DFT (PBEsol) gives polar orthorhombic (Pca21) HfO2 with Sc on 12.5% of the cation sites and compensating vacancies on 3.12% of the O sites ((111) film at 0% biaxial strain, one quasi-random Hf28Sc4O62 cell, single domain, axis 1 the long one and 3 along the polarization as counted from fluorite) (remark: not checked against measurements) an elastic constant C11 of 362 GPa, an elastic constant C22 of 379 GPa, an elastic constant C33 of 380 GPa, an elastic constant C23 of 127 GPa, an elastic constant C13 of 111 GPa and an elastic constant C12 of 143 GPa.
r2SCAN+rVV10//rev-vdW-DF2 predicts that the reaction Al(CH3)2* + Ti(CH3)Cl3* → Al(CH3)2Cl* + Ti(CH3)Cl2* on Al-terminated γ-TiAl(110) (remark: the same calculation in rev-vdW-DF2 missed its lab check; the energy of spin polarization is rev-vdW-DF2's; only an estimate, as no saddle converged; the slab's lower magnetic state isn't used) has an activation barrier from the separately adsorbed reactants of 0.40 eV.
ωB97M-V//ωB97X-D3(BJ) gives the gas-phase dissociative ionization e⁻ + MoMeF2 → MoMeF⁺ + F + 2 e⁻ (remark: not checked against measurements) a thermochemical threshold energy at 0 K of 13.39 eV.
r2SCAN on r2SCAN+rVV10 geometries predicts that a surface W atom (bonded to 10 W, and to Si of the adsorbate; 0.1 Å above the adsorbate-free surface's top heavy atom; one of 2 alike) beside reacted SiCl4 (split into ClSi (on W) and 3 × Cl (on W)) on pristine tungsten (110) substrate (θ = 0.88 nm⁻²) (remark: other products may be lower) has a Bader charge of W (ground state) of 0.10 e and a Bader charge of W (with the core hole, counting its charge) of -0.49 e.
HSE06 hybrid DFT gives La substituting for B in hexagonal boron nitride (remark: the carriers may be the host's own) a zero phonon line (electron capture at charge +1) of 4.74 eV, a relaxation energy (electron capture at charge +1) of 0.76 eV, a mean phonon energy (electron capture at charge +1) of 112 meV, a lower bound on the Huang Rhys factor (electron capture at charge +1) of 6.9, a classical barrier to nonradiative capture (electron capture at charge +1) of 5.17 eV and an emission peak if radiative (electron capture at charge +1) of 3.98 eV.
LAK gives L12 zirconium trialuminide (remark: not checked against measurements) a Fermi surface area summed over both spins of 31.3 Å⁻², a mean Fermi velocity of 9.38 ×10⁵ m/s and a density of states at the Fermi level of 0.397 states/(eV atom).
LAK ΔSCF on r2SCAN geometries gives an O atom (bonded to 3 Hf at 2.04 to 2.15 Å; 3.1 Å from the defect's centre; 4.4 Å into the monoclinic HfO2(010) from the electrode's outer plane) at an O vacancy (4.3 Å into the monoclinic HfO2(010) from the electrode's outer plane) in a stack of TiN(001)/HfO2(010)/TiN(001) heterostructure with HfO2 in the monoclinic phase (remark: atoms' shifts narrowly missed their lab check; one small model of the interface; the stack has a lower, rebuilt form; includes a wider rearrangement of the stack; the shift's zero is unsure by a few tenths of an eV) a core-level O 1s binding-energy shift (relative to the mean line 3 to 5.5 Å from the metal in the monoclinic HfO2(010) without the defect) of 0.53 eV.
r2SCAN+rVV10 predicts that a free-standing (-201) nanosheet of β-Ga2O3 (C2/m) containing 6 layers of cations (indices based on a 12.2 × 3.0 × 5.8 Å unit cell, 2×1 supercell, coverage of 1 NH3 per 45 Å² on each side) (remark: not checked against measurements; sensitive to the arrangement of H) has a spacing between cation layers 1 and 2 (counted from the face with the higher vacuum level) of 1.910 Å, a spacing between cation layers 2 and 3 (counted from the face with the higher vacuum level) of 2.866 Å, a spacing between cation layers 3 and 4 (counted from the face with the higher vacuum level) of 1.824 Å, a spacing between cation layers 4 and 5 (counted from the face with the higher vacuum level) of 2.866 Å and a spacing between cation layers 5 and 6 (counted from the face with the higher vacuum level) of 1.902 Å.
r2SCAN+rVV10 on r2SCAN geometries gives an extra La atom in phosphosilicate glass with one P to eight Si (charge +2, Fermi level at mid-gap, mean over cells' lowest sites) (remark: not checked against measurements; the glass is a bond-switching model; an electronic state is unsure) a solution energy (against bulk La) of -1.38 eV and a solution energy (against a free La atom) of -5.60 eV.
DD-r2SCAN predicts that Zn on Ga's site in InGaZnO4 in P2/m (with its cations ordered, in its lowest form at each charge) (remark: the supercell may bias an open shell's anisotropy; not checked against measurements) has a lowest principal value of the elastic dipole (positive if it expands the crystal) (charge +1, Fermi level at the valence band top) of 6.4 eV, a middle principal value of the elastic dipole (positive if it expands the crystal) (charge +1, Fermi level at the valence band top) of 8.4 eV and a highest principal value of the elastic dipole (positive if it expands the crystal) (charge +1, Fermi level at the valence band top) of 10.8 eV.
r2SCAN+rVV10 predicts that a free-standing (112) film of 8 cation layers cut from tetragonal (P42/nmc) ZrO2 (indexed on a 3.6 × 3.6 × 5.2 Å cell, with 4 H2O taken up on each face per 37 Å² cell) (remark: not checked against measurements; it may have no barrier to the lower form; sensitive to the arrangement of H; only metastable) has a magnitude of the difference between its faces' vacuum levels of 0.01 eV and a change in ionisation energy from the bare film (from the bulk band edge, mean of both faces) of 0.10 eV.
B2GP-PLYP-D3(BJ)//ωB97X-D3(BJ) gives the gas-phase dissociative electron attachment e⁻ + SiMe3(OCH2CF3) → SiMe2(OCH2CF3) + CH3⁻ (remark: not checked against measurements) a thermochemical threshold energy at 0 K of 3.95 eV.
r2SCAN-D4//ωB97X-D3(BJ) gives the gas-phase dissociative ionization e⁻ + HfCl(OMe) → HfCl + OCH3⁺ (rearranged) + 2 e⁻ (remark: not checked against measurements; the spin-orbit correction may lower a closed shell slightly too much) a thermochemical threshold energy at 0 K of 12.72 eV.
HSE06-D3(BJ)//r2SCAN+rVV10 with a CCSD(T) cluster correction predicts that the reaction SiH4(g) → SiH3* + H* (dissociative adsorption) at two bonded surface atoms (bare Ge and bare Ge) on otherwise hydrogen-covered germanium (110) surface (periodic surface cell, 1.36 nm²) (remark: r2SCAN+rVV10 missed its lab check on barriers) has an activation barrier (from the adsorbed state) of 0.89 eV, a transition-state energy (relative to the separated reactants) of 0.57 eV, a reverse barrier of 2.27 eV and an overall barrier (largest rise from any state to a later one) of 0.89 eV.
HSE06 hybrid DFT predicts that Na on In's site in bixbyite In2O3 in Ia-3 (on the 24d site with 6 O neighbours at a mean 2.19 Å) has a distance from the Na atom to its nearest neighbour, O (charge -2) of 2.25 Å and a displacement of the Na atom from the lattice site (charge -2) of 0.00 Å.
r2SCAN+rVV10 predicts that In-doped monoclinic HfO2 (P21/c) with In on 18.8% of cation sites and charge-compensating vacancies on 4.69% of O sites (zero stress, one Hf26In6O61 special quasirandom structure (SQS)) has a mean Bader charge of In of 2.00 e, a mean Bader charge of Hf of 2.72 e and a mean Bader charge of O of -1.35 e.
r2SCAN ΔSCF gives Zr on Si's site next to a vacancy of O in α-quartz SiO2 in P3221 (charge +2, atom: Zr with 6 O at 1.89 to 2.64 Å, part of the defect) (remark: such values missed their lab check, which had only other elements; an unsure alignment) a core-level Zr 3d binding-energy shift (relative to Zr on Si's site at charge 0) of 2.03 eV and an initial-state part of the Zr 3d shift (relative to Zr on Si's site at charge 0) of 2.16 eV.
r2SCAN+rVV10 gives the reaction O-H* + Mo(NtBu)2(NMe2)2 → O-Mo(NtBu)2(NMe2)* + HNMe2 (first ligand exchange) on (0001)-oriented α-Al2O3 with a hydroxylated surface, 15.3 bridge-bonded OH per nm² (periodic surface cell, 1.37 nm²) (remark: this method missed its lab check on barriers; includes a rearrangement after desorption) an overall barrier (largest rise from any state to a later one, desorption included) of 0.76 eV.
HSE06 hybrid DFT predicts that a vacancy of Si in diamond cubic Si in Fd-3m (in its lowest form at each charge) (remark: it may have changed its form) has a change in formation energy at +2% biaxial strain in the (001) plane in the most favourable orientation (charge +1, Fermi level at the valence band top) of 145 meV and a change in formation energy at +1% strain under uniaxial stress along [110] in the most favourable orientation (charge +1, Fermi level at the valence band top) of 11 meV.
r2SCAN+rVV10//rev-vdW-DF2 predicts that Ru(Me-amd)2(CO) adsorbed on Ru(10-11) (Me-amd: N,N'-dimethylacetamidinate) (remark: the same calculation in rev-vdW-DF2 missed its lab check) has a formation energy (against Ru(s), CH4(g), NH3(g), H2O(g) and H2(g)) of 7.09 eV.
r2SCAN+rVV10 predicts that vacancy-compensated Sr-doped Pca2₁ Hf0.5Zr0.5O2, Sr on 6.25% of cation sites and vacancies on 3.12% of O sites (film orientation (111), biaxial strain +2%, alloy model: one Hf15Zr15Sr2O62 SQS, domain state: single, tensor axes: 1 = long axis, 3 = P direction from the fluorite reference) (remark: not checked against measurements) has an elastic constant C44 of 75 GPa, an elastic constant C55 of 55 GPa and an elastic constant C66 of 69 GPa.
LDA on r2SCAN+rVV10 geometries gives a slab model of the orthorhombic Pca21 HfO2 (010) surface (free-standing, 8 cation layers) (top and bottom surfaces each with 2 adsorbed H2O per 26 Å² cell, polar direction c) (remark: not checked against measurements) an energy relative to the bulk monoclinic (P21/c) phase and free H2O at 0 K of -53.3 meV per cation and an energy of the crystal that it was cut from relative to the bulk monoclinic (P21/c) phase of 48.6 meV per cation.
HSE06 on r2SCAN+rVV10 geometries predicts that the antipolar Pbca phase of ZrO2 with Fe substituted on 18.8% of the cation sites and 4.69% of the O sites vacant for charge compensation (zero stress, one Zr26Fe6O61 special quasirandom structure (SQS)) (remark: not checked against measurements) has a theoretical band gap (counting any defect levels) of 3.4 eV.
r2SCAN+rVV10 gives (Lu, Ta):Hf0.5Zr0.5O2, antipolar orthorhombic Pbca, Lu/(all cations) = 3.12%, Ta/(all cations) = 3.12% (zero stress, one Hf15Zr15LuTaO64 special quasirandom structure (SQS)) an effective coordination number of Ta of 6.7, a mean bond length of Ta of 2.051 Å, an effective coordination number of O of 3.4 and a mean bond length of O of 2.137 Å.